Simulation summary

| crystal | space group | system | theory | calculated band gap [eV] | experimental value |
|---|---|---|---|---|---|
| beta-SiC | - | -3% uniaxial strain along [001] | GW (G0W0 from LDA) | 1.85 | unstrained SiC (3C, F-43m): band gap = 2.4 eV (indirect, low temperature) |
| B20 CoSi | P213 | at 4.5 GPa | HSEsol | 0.00 | - |
| AlRu₂Ta₃ | P4/mmm, #123 | - | PBE | 0.00 | - |
| 2H-AlN | - | -2.25% biaxial strain in the (0001) plane | GW (G0W0 from PBE) | 6.06 | unstrained AlN (wurtzite, P63mc): band gap = 6.2 eV (298 K) |
| wurtzite ZnO | P6₃mc, #186 | - | HSE06@PBE | 2.57 | band gap = 3.37 eV (wurtzite) |
| HfTaC2 | P4/mmm | - | PW91 | 0.00 | - |
| Mg3Sb2 | P-3m1 | -2% uniaxial strain along [11-20] | r2SCAN | 0.55 | unstrained Mg3Sb2 (α, P-3m1): band gap = 0.82 eV (298 K) |
| α-BeO | - | at 3 GPa | GW (G0W0 from PBE) | 10.54 | BeO (P63mc) at ambient pressure: band gap = 10.6 eV |